{"formula": "AlAs", "sg": "P6_3mc", "case": "lattice parameters set to AlP values", "xc": "vdW-DF-cx", "computed band gap [eV]": 1.64, "expt.": "unstrained AlAs (F-43m): band gap = 2.17 eV (indirect, approximate)"}